Computed values

Q: What does HSE06, on the structure from r²SCANh, of the electrons alone, at long wavelengths give for HP-Bi2O3?
A: The index of refraction calculated with HSE06 is 2.439 and the birefringence Δn calculated with HSE06 is 0.038.
As measured, Bi2O3 (α (bismite), P21/c) has a refractive index of 2.42 (at 589 nm).

Task: estimate the HSE06, on the structure from r²SCANh, of the electrons alone, at long wavelengths result for HgO3Ti (R-3).
Answer: index of refraction calculated with HSE06 2.365 and birefringence Δn calculated with HSE06 0.061